When the reaction Si-O + NH3 → Si-NH2 + H-O of one molecule with one Si-O bond in BPSG (Si28B6P4O75 model, Si:B:P = 14:3:2) (at a typical Si–O–Si linkage of 139°, breaking bond 1.61 Å, target Si bonded to 4 O, leaving O to 2 Si) is calculated with PBE0-D3(BJ) on r2SCAN+rVV10 geometries (remark: the glass is a bond-switching model), the calculated gap of the cell at Γ (before the molecule comes) is 7.81 eV, the calculated gap of the cell at Γ (with the molecule beside it, before it reacts) is 6.48 eV and the calculated gap of the cell at Γ (in the product) is 7.68 eV.

We ran PBE0-D3(BJ) on r2SCAN+rVV10 geometries on the reaction Al-O + HCl → Al-Cl + H-O of one molecule with one Al-O bond in amorphous Al2O3 network (single typical site: bond length 1.77 Å, Al under attack with 5 O neighbors, departing O with 3 Al neighbors and angles to the bond of 130° and 134°) (remark: a learned potential made the glass) and found that its calculated gap of the cell at Γ (before the molecule comes) is 6.45 eV.

We ran PBE0-D3(BJ) on r2SCAN+rVV10 geometries on the reaction B-C + H2 → B-H + H-C of one molecule with one B-C bond in amorphous SiBCN with 8% H (modelled as Si28B24N54C8H10) (at one 1.57 Å bond picked as typical, with the attacked B bonded to 2 N and 1 C, and the leaving C to 2 B and 2 Si at angles of 108°, 113° and 114° to the bond) (remark: the glass is a bond-switching model; this glass's gap and easiest reactions may be those of defects) and found that its calculated gap of the cell at Γ (before the molecule comes) is 3.82 eV, its calculated gap of the cell at Γ (with the molecule beside it, before it reacts) is 3.85 eV, its calculated gap of the cell at Γ (at the transition state) is 4.44 eV and its calculated gap of the cell at Γ (in the product) is 4.30 eV.

We ran r2SCAN+rVV10 on the reaction Si-N + CH3OH → Si-OCH3 + H-N of one molecule with one Si-N bond in hydrogenated amorphous silicon carbonitride (SiCN:H) with 39% H (modelled as Si36N22C28H54) (at one 1.72 Å bond picked as typical, with the attacked Si bonded to 2 N and 2 C, and the leaving N to 3 Si at angles of 113° and 121° to the bond) (remark: the glass is a bond-switching model) and found that its calculated gap of the cell at Γ (before the molecule comes) is 3.94 eV and its calculated gap of the cell at Γ (with the molecule beside it, before it reacts) is 3.99 eV.

We ran PBE0-D3(BJ) on r2SCAN+rVV10 geometries on the reaction Ti-O + H2O → Ti-OH + H-O of one molecule with one Ti-O bond in amorphous TiO2 network (for cleavage of one 1.88 Å bond selected for a low transition-state energy, where the attacked Ti has 5 O neighbors and the departing O has 3 Ti neighbors, with angles of 101° and 127° to the bond at that O) (remark: a learned potential made the glass) and found that its calculated gap of the cell at Γ (before the molecule comes) is 4.96 eV and its calculated gap of the cell at Γ (with the molecule beside it, before it reacts) is 5.00 eV.

When the reaction Si-O + HF → Si-F + H-O of one molecule with one Si-O bond in densified SiO2 glass (one bond selected for low E_TS, r = 1.65 Å, CN(attacked Si) = 4 O, CN(leaving O) = 2 Si, θ(Si–O–Si) = 123°) is calculated with PBE0-D3(BJ) on r2SCAN+rVV10 geometries (remark: the glass is a bond-switching model), the calculated gap of the cell at Γ (before the molecule comes) is 8.34 eV, the calculated gap of the cell at Γ (with the molecule beside it, before it reacts) is 8.33 eV, the calculated gap of the cell at Γ (at the transition state) is 8.14 eV and the calculated gap of the cell at Γ (in the product) is 8.38 eV.

When the reaction Si-N + HF → Si-F + H-N of one molecule with one Si-N bond in amorphous Si2N2O network (for cleavage of one 1.75 Å bond selected for a low transition-state energy, where the attacked Si has 4 N neighbors and the departing N has 3 Si neighbors, with angles of 115° and 154° to the bond at that N) is calculated with PBE0-D3(BJ) on r2SCAN+rVV10 geometries (remark: a learned potential made the glass; the attacked bond doesn't fully break), the calculated gap of the cell at Γ (at the transition state) is 6.01 eV and the calculated gap of the cell at Γ (in the product) is 5.79 eV.

When the reaction Si-O + HF → Si-F + H-O of one molecule with one Si-O bond in Si22C22O33H66 model of organosilicate glass (SiCOH) with a methyl-to-silicon ratio of 1 (a single typical 1.63 Å bond between the attacked Si (bound to 3 O, 1 C) and the leaving O (bound to 2 Si, bond angle 148°)) is calculated with PBE0-D3(BJ) on r2SCAN+rVV10 geometries (remark: the glass is a bond-switching model), the calculated gap of the cell at Γ (before the molecule comes) is 7.66 eV, the calculated gap of the cell at Γ (with the molecule beside it, before it reacts) is 7.68 eV and the calculated gap of the cell at Γ (in the product) is 7.68 eV.

We ran PBE0-D3(BJ) on r2SCAN+rVV10 geometries on the reaction La-O + HF → La-F + H-O of one molecule with one La-O bond in amorphous La2O3 (at one 2.36 Å bond picked for a low transition state, with the attacked La bonded to 6 O, and the leaving O to 3 La at angles of 106° and 106° to the bond) (remark: a learned potential made the glass; the molecule falls apart with no barrier; the attacked bond doesn't fully break) and found that its calculated gap of the cell at Γ (in the product) is 5.57 eV.

When the reaction Si-H + H2O → Si-OH + H2 of one molecule with one Si-H bond in hydrogenated amorphous silicon nitride (a-SiN:H, 20 at.% H, Si44N62H26 supercell) (cleavage of one 1.48 Å bond chosen for a low-lying product, between an attacked Si bonded to 1 H and 3 N and a leaving H bonded to 1 Si) is calculated with PBE0-D3(BJ) on r2SCAN+rVV10 geometries (remark: the glass is a bond-switching model), the calculated gap of the cell at Γ (before the molecule comes) is 5.20 eV, the calculated gap of the cell at Γ (with the molecule beside it, before it reacts) is 5.20 eV, the calculated gap of the cell at Γ (at the transition state) is 5.20 eV and the calculated gap of the cell at Γ (in the product) is 5.20 eV.

When the reaction Si-CH3 + HCl → Si-Cl + CH4 of one molecule with one Si-CH3 bond in amorphous porous organosilicate (SiCOH) with a 2:3 molar ratio of methyl groups to silicon (Si27C18O45H54 structural model) (at one 1.84 Å bond picked for a low transition state, with the attacked Si bonded to O at 1.62, O at 1.62, O at 1.63 and C at 1.84 Å, and the leaving C to 3 H and 1 Si at angles of 111°, 111° and 112° to the bond) is calculated with PBE0-D3(BJ) on r2SCAN+rVV10 geometries (remark: the glass is a bond-switching model), the calculated gap of the cell at Γ (before the molecule comes) is 7.77 eV, the calculated gap of the cell at Γ (with the molecule beside it, before it reacts) is 7.80 eV, the calculated gap of the cell at Γ (at the transition state) is 6.68 eV and the calculated gap of the cell at Γ (in the product) is 7.78 eV.

We ran PBE0-D3(BJ) on r2SCAN+rVV10 geometries on the reaction Si-O + H2O → Si-OH + H-O of one molecule with one Si-O bond in amorphous Zn2SiO4 network (for cleavage of one typical Si–O bond of length 1.62 Å, Si center bound to 4 O, departing O bound to 1 Si and 2 Zn, angles at O of 120° and 141° to the bond) (remark: a learned potential made the glass) and found that its calculated gap of the cell at Γ (before the molecule comes) is 4.85 eV and its calculated gap of the cell at Γ (with the molecule beside it, before it reacts) is 4.94 eV.

When the reaction Hf-N + H2O → Hf-OH + H-N of one molecule with one Hf-N bond in amorphous Hf2Si2O5N2 network (at one 2.17 Å bond picked as typical, with the attacked Hf bonded to 3 N and 5 O, and the leaving N to 1 Si and 3 Hf at angles of 90°, 109° and 125° to the bond) is calculated with PBE0-D3(BJ) on r2SCAN+rVV10 geometries (remark: a learned potential made the glass), the calculated gap of the cell at Γ (before the molecule comes) is 4.96 eV and the calculated gap of the cell at Γ (with the molecule beside it, before it reacts) is 4.99 eV.

When the reaction Si-O + HF → Si-F + H-O of one molecule with one Si-O bond in a-SiO2 (1 OH per 6 Si, Si36O75H6 supercell) (one bond selected for low E_TS, r = 1.61 Å, CN(attacked Si) = 4 O, CN(leaving O) = 2 Si, θ(Si–O–Si) = 130°) is calculated with PBE0-D3(BJ) on r2SCAN+rVV10 geometries (remark: the glass is a bond-switching model), the calculated gap of the cell at Γ (before the molecule comes) is 8.32 eV and the calculated gap of the cell at Γ (with the molecule beside it, before it reacts) is 8.22 eV.

We ran PBE0-D3(BJ) on r2SCAN+rVV10 geometries on the reaction Zn-O + H2O → Zn-OH + H-O of one molecule with one Zn-O bond in amorphous InGaZnO4 network (one typical site: 1.89 Å bond, attacked Zn with 4 O neighbors, leaving O with 2 Ga and 1 Zn neighbors, angles to the bond 114° and 128°) (remark: a learned potential made the glass; the attacked bond doesn't fully break) and found that its calculated gap of the cell at Γ (at the transition state) is 3.30 eV and its calculated gap of the cell at Γ (in the product) is 3.36 eV.

We ran PBE0-D3(BJ) on r2SCAN+rVV10 geometries on the reaction Si-C + H2O → Si-OH + H-C of one molecule with one Si-C bond in organosilicate glass (SiCOH) with 25% of its bridges as Si-CH2-Si (Si32C16O48H32 model) (for one representative 1.86 Å Si–C bond, attacked Si coordinated by 3 O and 1 C, leaving C by 2 H and 2 Si, at 106°, 109° and 117° to the breaking bond) (remark: the glass is a bond-switching model) and found that its calculated gap of the cell at Γ (before the molecule comes) is 7.17 eV, its calculated gap of the cell at Γ (with the molecule beside it, before it reacts) is 7.20 eV, its calculated gap of the cell at Γ (at the transition state) is 7.12 eV and its calculated gap of the cell at Γ (in the product) is 7.14 eV.